Calculated properties

With HISS, we obtain for N substituting for O near the a-HfO2/a-InGaZn4O7 interface (at a depth of 4.0 Å in amorphous InGaZn4O7 from interface 2, with 1 Ga and 2 Zn nearest neighbors) (remark: one site in one model; a metastable level in HSE06; the glass itself may hold the carrier; not converged with the cell's size; the same calculation in HSE06 missed its lab check) a transition level above valence band of amorphous InGaZn4O7 (+2/+1) of 2.81 eV.